According to revPBE, ordered Sc₀.₅Ga₀.₅N (No. 166) has a calculated band-gap energy of 1.52 eV. According to DFT-PBE, ordered InP₀.₅As₀.₅ (No. 160) has a formation enthalpy of -0.23 eV atom⁻¹. According to DFT-PBE, ordered Ge₀.₄Si₀.₆ (No. 8) (at 2 GPa) has a longest Si bond length in the first coordination shell of 2.421 angstrom and a ΔV/V of -2.408 %. At the MACE-MPA-0 (machine-learned potential) level, Al3As2Sb (Imm2) (remark: without LO-TO splitting) shows a highest phonon wavenumber at q = 0 (without LO–TO splitting) of 325 1/cm. At the PBE+D3(BJ) level, Cd₂IP (No. 156) shows an a of 4.367 angstrom, a unit-cell edge length c of 7.571 angstrom, a theoretical density of 5.083 g cm⁻³ and a mean NN distance of 2.608 angstrom. At the DFT-PBEsol level, AsCNi₈ (No. 123) shows a volume per atom of 12.4 Å³/atom. According to HSE06@PBE, AlTaO₄ (aluminium tantalate) (No. 12) has a calculated band-gap energy of 6.02 eV. At the CHGNet 0.3.0+D3(BJ) (machine-learned potential) level, LiInPCl (R3m) (at 8 GPa) shows a lowest optical phonon frequency at Γ (imaginary shown as negative) of 79.81 1/cm. At the AM05 level, ordered Ge₀.₇₅Si₀.₂₅O₂ (No. 65) (+1.5% biaxial strain in the (001) plane) shows a calculated lowest direct bandgap of 2.146 eV. According to DFT (LDA), CNNb₂ (No. 123) (+1% biaxial strain in the (001) plane) has a density of electronic states g(E) within roughly 0.2 eV on either side of the Fermi level of 0.450 states/eV per atom and an average Fermi velocity of 7.827 10⁵ m/s. According to DFT-PBE, zinc aluminate spinel (No. 227) (-0.8% uniaxial strain along [001]) has a theoretical density of 4.465 g cm⁻³, a mean NN distance of 1.932 angstrom, a shortest Zn–neighbor distance in the first coordination shell of 1.973 angstrom, a longest Zn bond length in the first coordination shell of 1.973 angstrom and an average lateral strain of 0.284 %. Experiment gives unstrained ZnAl2O4 (gahnite, Fd-3m) a density of 4.55 g/cm³ (specific gravity of mineral). At the Stillinger-Weber (force field) level, SSe₈TeZn₁₀ (No. 8) (remark: without LO-TO splitting) shows a highest phonon wavenumber at q = 0 (without LO–TO splitting) of 426 1/cm. At the HSE06@PBE level, B4As3Sb (Cm) (-1% biaxial strain in the (001) plane) shows a calculated lowest direct bandgap of 1.952 eV. At the DFT (LDA) level, Ga3AlSb3As (Amm2) (+1.2% biaxial strain in the (001) plane) shows a volume per atom of 27.1 Å³/atom. According to DFT-PBE, BaPbTiSnO6 (I-4) has an electron effective mass of 0.47 mₑ. According to PBE0@PBE, CdF₄Sr (No. 166) has a calculated band-gap energy of 7.05 eV.